| formula | space group | functional | remark | result |
|---|---|---|---|---|
| monoclinic As3 La6 P1 Se2 | C2 | SevenNet-0 (machine-learned potential) | - | arithmetic mean of the Voigt and Reuss shear moduli 26.78 GPa; E_Hill 70.77 GPa; maximum zone-centre phonon frequency ω_max of the modelled cell 218.9 1/cm; ΔH_mix relative to La3As2Se (Immm) and La3P2Se (Immm) -0.285 meV/atom; VRH Poisson's ratio 0.321; longitudinal wave velocity of the polycrystalline aggregate 4.126 km s⁻¹ |
| AgCd2InO4 | I-42m | LDA | - | arithmetic mean of the Voigt and Reuss shear moduli 4.76 GPa; E_Hill 14.11 GPa; C11 129.3 GPa; C12 127.1 GPa; C13 118.9 GPa; C33 121.2 GPa |
| rhombohedral K1 Li1 Na1 P1 | R3m | MACE-MPA-0 (machine-learned potential) | - | arithmetic mean of the Voigt and Reuss shear moduli 11.85 GPa; E_Hill 29.69 GPa; C11 59.23 GPa; C12 18.84 GPa; C13 10.47 GPa; C33 17.57 GPa |
| tetragonal Bi2 Ca1 Cd1 K2 | P-4m2 | PET-OMat-S (machine-learned potential) | - | arithmetic mean of the Voigt and Reuss shear moduli 10.17 GPa; E_Hill 25.53 GPa; C11 36.35 GPa; C12 7.23 GPa; C13 10.47 GPa; C33 27.56 GPa |
| orthorhombic S2 Sr1 | Immm | PBEsol | - | arithmetic mean of the Voigt and Reuss shear moduli 12.77 GPa; E_Hill 34.93 GPa; VRH Poisson's ratio 0.368; longitudinal wave velocity of the polycrystalline aggregate 4.322 km s⁻¹; S-wave velocity of the polycrystalline material 1.974 km s⁻¹ |
| orthorhombic ordered Sn0.25Ge0.125Si0.625 | Cmm2 | PBEsol | - | arithmetic mean of the Voigt and Reuss shear moduli 44.22 GPa; E_Hill 110.4 GPa; VRH Poisson's ratio 0.248; Vickers hardness (empirical model) 6.677 GPa; longitudinal wave velocity of the polycrystalline aggregate 5.766 km s⁻¹; S-wave velocity of the polycrystalline material 3.337 km s⁻¹ |
| tetragonal Ag1 Mg1 Sn2 Sr1 | I-4m2 | PET-OMat-S (machine-learned potential) | - | arithmetic mean of the Voigt and Reuss shear moduli 20.75 GPa; E_Hill 53.41 GPa; C11 64.51 GPa; C12 24.49 GPa; C13 29.05 GPa; C33 86.03 GPa |
| orthorhombic Au1 Lu1 S1 Sr1 Te2 | Cmcm | PET-OMAD-S+D3(BJ) (machine-learned potential) | - | arithmetic mean of the Voigt and Reuss shear moduli 33.04 GPa; E_Hill 82.65 GPa; VRH Poisson's ratio 0.251; longitudinal wave velocity of the polycrystalline aggregate 3.437 km s⁻¹; S-wave velocity of the polycrystalline material 1.982 km s⁻¹; θ_D^el 225.4 K |
| Sr2Bi2O2Te3 | C2/m | SevenNet-l3i5 (machine-learned potential) | - | arithmetic mean of the Voigt and Reuss shear moduli 13.36 GPa; E_Hill 34.06 GPa; VRH Poisson's ratio 0.275; longitudinal wave velocity of the polycrystalline aggregate 2.579 km s⁻¹; S-wave velocity of the polycrystalline material 1.437 km s⁻¹; θ_D^el 155.5 K |
| Hf3VCN3 | I4mm | PET-OMat-S (machine-learned potential) | not the ground state | arithmetic mean of the Voigt and Reuss shear moduli 150.7 GPa; E_Hill 374.0 GPa; C11 514.1 GPa; C12 114.0 GPa; C13 119.4 GPa; C33 434.8 GPa |
| Li2PdIn | F-43m | PET-OMAD-S (machine-learned potential) | - | arithmetic mean of the Voigt and Reuss shear moduli 18.63 GPa; E_Hill 51.03 GPa; C11 73.51 GPa; C12 60.85 GPa; C44 36.91 GPa; VRH Poisson's ratio 0.369 |
| orthorhombic La1 Zr3 | Cmmm | MACE-MPA-0 (machine-learned potential) | - | arithmetic mean of the Voigt and Reuss shear moduli 26.88 GPa; E_Hill 71.75 GPa; VRH Poisson's ratio 0.335; longitudinal wave velocity of the polycrystalline aggregate 4.015 km s⁻¹; S-wave velocity of the polycrystalline material 2.002 km s⁻¹; θ_D^el 227.1 K |
| cubic H6 Mg1 Na1 Rh1 | F-43m | MACE-MPA-0 (machine-learned potential) | - | arithmetic mean of the Voigt and Reuss shear moduli 31.19 GPa; E_Hill 78.00 GPa; C11 93.15 GPa; C12 31.54 GPa; C44 31.45 GPa; VRH Poisson's ratio 0.250 |
| tetragonal Pt1 Sr2 Zn1 | P4/mmm | PET-OMAD-S (machine-learned potential) | - | arithmetic mean of the Voigt and Reuss shear moduli 23.04 GPa; E_Hill 58.29 GPa; total energy with respect to the R3m structure 160.1 meV/atom; VRH Poisson's ratio 0.265; longitudinal wave velocity of the polycrystalline aggregate 3.195 km s⁻¹; S-wave velocity of the polycrystalline material 1.807 km s⁻¹ |
| Ga6N5As | P31m | SevenNet-0+D3(BJ) (machine-learned potential) | - | arithmetic mean of the Voigt and Reuss shear moduli 45.24 GPa; E_Hill 119.7 GPa; C11 165.5 GPa; C12 82.07 GPa; C13 76.63 GPa; C33 219.5 GPa |
| tetragonal ordered Cd0.4Zn0.6Te | I-4m2 | MACE-MPA-0 (machine-learned potential) | - | arithmetic mean of the Voigt and Reuss shear moduli 15.85 GPa; E_Hill 42.08 GPa; C11 67.03 GPa; C12 18.45 GPa; C13 34.72 GPa; C33 55.61 GPa |
| tetragonal Ag1 Ca3 Ga2 | P4/mmm | MACE-MPA-0 (machine-learned potential) | - | arithmetic mean of the Voigt and Reuss shear moduli 24.15 GPa; E_Hill 58.51 GPa; C11 58.65 GPa; C12 20.28 GPa; C13 23.01 GPa; C33 53.93 GPa |
| trigonal As2 Fe3 | P-3m1 | SevenNet-0 (machine-learned potential) | - | arithmetic mean of the Voigt and Reuss shear moduli 15.58 GPa; E_Hill 44.62 GPa; C11 153.8 GPa; C12 119.6 GPa; C13 81.40 GPa; C33 130.6 GPa |
| trigonal Mg2 Na2 O7 Si2 | P-31m | PBEsol | - | arithmetic mean of the Voigt and Reuss shear moduli 64.29 GPa; E_Hill 162.7 GPa; C11 219.8 GPa; C12 67.30 GPa; C13 46.16 GPa |
| hexagonal ordered ScTe0.5S0.5 | P6_3/mmc | MACE-MPA-0 (machine-learned potential) | - | arithmetic mean of the Voigt and Reuss shear moduli 50.84 GPa; E_Hill 124.7 GPa; C11 131.0 GPa; C12 42.72 GPa; C13 50.07 GPa; C33 136.9 GPa |
| Zn5SSe2Te2 | R3m | Stillinger-Weber (force field) | - | arithmetic mean of the Voigt and Reuss shear moduli 35.47 GPa; E_Hill 93.68 GPa; C11 154.8 GPa; C12 72.67 GPa; C13 53.71 GPa; C33 123.0 GPa |
| rhombohedral Cl6 Li1 Ru1 | R-3 | SevenNet-l3i5 (machine-learned potential) | not the ground state | arithmetic mean of the Voigt and Reuss shear moduli 6.41 GPa; E_Hill 16.22 GPa; C11 19.59 GPa; C12 6.29 GPa; C13 6.53 GPa; C33 27.33 GPa |
| hexagonal Al1 N2 V4 Zn1 | P-6m2 | PET-OMat-S (machine-learned potential) | - | arithmetic mean of the Voigt and Reuss shear moduli 97.59 GPa; E_Hill 241.6 GPa; C11 278.7 GPa; C12 63.55 GPa; C13 109.9 GPa; C33 259.1 GPa |
| tetragonal Ca2 Na1 O1 P1 | P4/mmm | MACE-MPA-0+D3(BJ) (machine-learned potential) | - | arithmetic mean of the Voigt and Reuss shear moduli 43.90 GPa; E_Hill 107.3 GPa; C11 133.9 GPa; C12 40.75 GPa; C13 23.04 GPa; C33 137.4 GPa |